Computed values

We ran r2SCAN on Pb2LaF7 (space group I4/m, no. 87) (no spin) and found that its formation energy is -3.32 eV per atom.
When ZrSi2N4 (space group P-3m1, no. 164) is calculated with r2SCAN+rVV10, the volume is 11.0 Å³ per atom.
When rhombohedral CsGeCl3 (start: r²SCAN) is calculated with GW (G₀W₀@r2SCAN), the calculated band gap is 3.38 eV.
When BiBO3 (space group Pnma) is calculated with r2SCAN, the magnetic moment is 0.00 μB per atom.